YSi in P21/m was studied in r2SCAN, where its density of states within about 0.4 eV of the Fermi energy equals 0.491 states/eV per atom.
Within r2SCAN, Sc3Rh3Fe2CoCd3 in #44 (remark: doubtful: it relaxed to a cell whose proportions differ from the given one's by over 8%) is found to have a density of states within about 0.4 eV of the Fermi energy of 0.595 states/eV per atom, an electron spin polarization in an energy window around EF of -37.42 %, a highest spin moment of any atom of 2.852 μ_B and an excess enthalpy over a mechanical mixture of F-43m ScRhFeCd and F-43m ScRhCoCd of -1.969 meV per atom.